Simulation summary

Compound & Space group & System & experimental value & Method & Result \\
\hline
zinc-blende GaSb & F-43m & -1.5% biaxial strain in the (110) plane & unstrained GaSb (zinc-blende, F-43m): band gap = 0.68 eV (direct) & r2SCAN+D4 & calculated smallest direct gap 0.589 eV \\
NaLiCdO2 & C2/m & +1.5% biaxial strain in the (001) plane & - & hybrid DFT (HSE06) & volume 13.3 Å³/atom \\